First-principles data

| Crystal | Symmetry | Case | Theory | Remark | Result |
|---|---|---|---|---|---|
| BaGaF5 | P2_12_12_1 | yttrium atom occupying a barium lattice site | DFT-HSE06 | - | transition level above valence band (+1/-1) 7.03 eV; transition level below conduction band (+1/-1) 1.51 eV |
| α-cristobalite germanium oxide | - | oxygen self-interstitial | DD-RSH-CAM | - | transition level above valence band (+2/+1) 2.41 eV; transition level below conduction band (+2/+1) 5.78 eV; transition level above valence band (+1/0) 3.52 eV; transition level below conduction band (+1/0) 4.67 eV; transition level above valence band (0/-1) 5.54 eV; transition level below conduction band (0/-1) 2.65 eV |
| SrSi7P10 | P1 | lithium atom occupying a strontium lattice site | DD-RSH-CAM | - | transition level above valence band (+1/0) 0.29 eV; transition level below conduction band (+1/0) 1.07 eV; transition level above valence band (0/-1) 0.49 eV; transition level below conduction band (0/-1) 0.87 eV |
| beta-gallia | C2/m | copper at an interstitial site | r²SCAN with HSE06 band edges | - | transition level above valence band (+3/+2) 0.28 eV; transition level below conduction band (+3/+2) 3.90 eV; transition level above valence band (+2/+1) 1.28 eV; transition level below conduction band (+2/+1) 2.90 eV; transition level below conduction band (+1/0) 0.03 eV |
| SnS2 | Fd-3m | Sb on Sn's site | DFT-HSE06 | - | transition level above valence band (+1/0) 1.56 eV; transition level below conduction band (+1/0) 0.52 eV; transition level above valence band (0/-1) 1.63 eV; transition level below conduction band (0/-1) 0.45 eV |
| zinc-blende ZnSe | - | hafnium atom occupying a zinc lattice site | r²SCAN with HSE06 band edges | further charges may be stable | transition level above valence band (+2/+1) 1.60 eV; transition level below conduction band (+2/+1) 0.82 eV |
| AuGeAs | C2 | silicon atom occupying an arsenic lattice site | DFT-HSE06 | - | transition level above valence band (0/-1) 0.00 eV; transition level below conduction band (0/-1) 0.45 eV |
| ZrOTe | P4/nmm | cobalt atom occupying a zirconium lattice site | r²SCAN+rVV10 with HSE06 band edges | - | transition level above valence band (0/-1) 0.35 eV; transition level below conduction band (0/-1) 0.94 eV |